MgZnS₂ (space group P4̄m2, no. 115); DD-RSH-CAM with spin-orbit coupling; theoretical E_g: 4.68 eV
lambda-LaBO₃; HSE06 hybrid DFT; theoretical E_g: 6.67 eV
MnVO₄ (space group C2/c, no. 15); r²SCAN+U; theoretical E_g: 1.40 eV
Mg₄Al₆O₁₃ (space group I4̄3m, no. 217); HSE06 hybrid DFT; theoretical E_g: 5.62 eV
spinel MgRh₂O₄; r²SCANh; theoretical E_g: 2.64 eV
BaZn2O3 (space group Cmc21); DD-r²SCANH with spin-orbit coupling; theoretical E_g: 4.60 eV
BaSnP (space group P4/nmm); r2SCAN meta-GGA; theoretical E_g: 0.00 eV
YHfNi (space group P4/nmm, no. 129); r²SCAN+rVV10; theoretical E_g: 0.00 eV